1. CaZrGeO₅(110) in P-1, 2 O termination above O: DFT (r2SCAN) E_surf 0.88 J m-2
2. CaMg2Ga2N4 in Cm, (010) surface, ending in CaMg2Ga2N4 over CaMg2Ga2N4: DFT (r2SCAN) E_surf 1.72 J m-2
3. ordered Mg₀.₅Cd₀.₅Te(112) in P-4m2, MgCdTe₂ termination above MgCdTe₂: r²SCAN+rVV10 E_surf 0.42 J m-2
4. BaGa(BO₃)F₂(10-10) in P6₃/m, a half layer of Ba termination above O: DFT (r2SCAN) E_surf 0.91 J m-2
5. Ba₂Ag₂NiO₂Se₂(001) in I4/mmm, a half layer of Ag termination above Se: DFT (r2SCAN) E_surf 0.81 J m-2
6. SrCu₂SiS₄(100) in I-42m, 2 S termination above SrCu₂Si: DFT (r2SCAN) E_surf 0.44 J m-2
7. YCo₃(01-12) in R-3m, 3 Co termination above Y: DFT (r2SCAN) E_surf 1.70 J m-2
8. Ba₂SiSe₄(011) in P2₁/m, Ba termination above 2 Se: r²SCAN+rVV10 E_surf 0.41 J m-2